Simulation summary

the AcAlSi (11-20) surface (P-6m2) was studied in r²SCAN, where its work function equals 3.63 eV.

Within r²SCAN, the CuAl2-type Ta2Ni (211) surface (I4/mcm) (NM calculation) is found to have a work function of 4.45 eV.

the CaBe2Ge2-type LaNi2As2 (100) surface (NM calculation) was studied in GGA-PBE, where its work function equals 3.91 eV.

The (001) surface of CsLiIr4Ge4 (P4/mmm) was studied in GGA-PBE, where its work function equals 1.08 eV.

the AcPtP (10-12) surface (P6_3/mmc) was studied in r²SCAN, where its work function equals 3.06 eV.

Within r²SCAN, the (111) surface of Li2MgPb (Fm-3m) is found to have a work function of 3.12 eV.

Within r²SCAN, the (010) surface of LiPdZn (Cmmm) (another cut) is found to have a work function of 4.44 eV.

the ZrW2 (111) surface (Fd-3m) was studied in r²SCAN, where its work function equals 3.00 eV.

Within GGA-PBE, the (100) surface of AcO (Fm-3m) is found to have a work function of 2.58 eV.

Within r²SCAN, the KPd2Ag (0001) surface (R-3m) is found to have a work function of 2.55 eV.

Within r²SCAN, the (10-12) surface of MgPt2Si (P63/mmc) is found to have a work function of 4.14 eV.

the AgHg (001) surface (Pmma) (another termination) was studied in r²SCAN, where its work function equals 4.39 eV.